Q: What does WC give for MoNbP₄Ta₂ (Pmm2)?
A: The DOS within ~0.2 eV of E<sub>F</sub> is 0.355 states/eV per atom.

Task: estimate the r²SCAN result for Ti4Cr (I4/m) (+1.5% biaxial strain in the (001) plane).
Answer: DOS within ~0.2 eV of E<sub>F</sub> 1.278 states/eV per atom, strain energy E<sub>s</sub> 4.643 meV/atom and average in-plane stress (tensile positive) 3.028 GPa

Task: estimate the HSE06 result for trigonal ordered In<sub>0.5</sub>Ga<sub>0.5</sub>As<sub>0.5</sub>Sb<sub>0.5</sub> (No. 156).
Answer: DOS within ~0.2 eV of E<sub>F</sub> 0.048 states/eV per atom

Q: What does optB88-vdW give for orthorhombic ZrTa<sub>3</sub>Al<sub>2</sub> (No. 42)?
A: The DOS within ~0.2 eV of E<sub>F</sub> is 0.498 states/eV per atom.

Task: estimate the WC result for rhombohedral ZrNiSi<sub>4</sub> (No. 166) (remark: doubtful: the average over energy may be far from the value at the Fermi level itself, and can even change the other way).
Answer: DOS within ~0.2 eV of E<sub>F</sub> 0.287 states/eV per atom

Task: estimate the vdW-DF3-opt1 result for hexagonal W<sub>4</sub>Ni<sub>3</sub> (No. 191) (constrained to the Ta<sub>4</sub>Ni<sub>3</sub> lattice).
Answer: DOS within ~0.2 eV of E<sub>F</sub> 1.268 states/eV per atom

Task: estimate the r²SCAN+SOC result for orthorhombic LaRhPt (No. 74).
Answer: DOS within ~0.2 eV of E<sub>F</sub> 0.616 states/eV per atom

Q: What does OFR2 give for rhombohedral Hf<sub>2</sub>NbN<sub>2</sub> (No. 166)?
A: The DOS within ~0.2 eV of E<sub>F</sub> is 0.400 states/eV per atom.